InGa3O6 (R-3, no. 148), R-3-ordered, unlike-pair fraction 50%
functional: PBE
remark: doubtful: it includes the strain energy of another functional's geometry
relative energy vs. R3 ordering: 8.356 meV/atom

InGaAl2O6 (R32, no. 155), R32-ordered, unlike-pair fraction 0%
functional: PBE
remark: doubtful: it includes the strain energy of another functional's geometry
relative energy vs. R3 ordering: 1.257 meV/atom

In3GaO6 (R-3, no. 148)
functional: PBE
relative energy vs. R3 ordering: 6.103 meV/atom

ScGa2AlO6 (R-3, no. 148), R-3-ordered, unlike-pair fraction 0%
functional: PBE
relative energy vs. R3 ordering: 2.956 meV/atom

ScIn3O6 (R-3, no. 148)
functional: WC
remark: doubtful: it includes the strain energy of another functional's geometry
relative energy vs. R3 ordering: -7.248 meV/atom

Sc3GaO6 (R32, no. 155), R32-ordered, unlike-pair fraction 38%
functional: PBE
relative energy vs. R3 ordering: 0.079 meV/atom

Ga3AlO6 (R32, no. 155), R32-ordered, unlike-pair fraction 50%
functional: GFN1-xTB (tight binding)
relative energy vs. R3 ordering: 6.349 meV/atom

GaAl3O6 (R-3), R-3 order with 50% unlike pairs
functional: PBE
remark: doubtful: it includes the strain energy of another functional's geometry
relative energy vs. R3 ordering: 2.938 meV/atom

TlInV2O6 (R-3, no. 148), R-3-ordered, unlike-pair fraction 0%
functional: PET-OMat-S (machine-learned potential)
relative energy vs. R3 ordering: 15.25 meV/atom